Simulation summary

- Ge at the Σ11 (113)[1-10] symmetric tilt grain boundary in bcc Mo, one solute atom per 0.99 nm²: DFT (r2SCAN) (remark: this method missed its lab check) impurity segregation energy from substitutional solution in bulk molybdenum, energetically most favourable site (negative if bound) -1.18 eV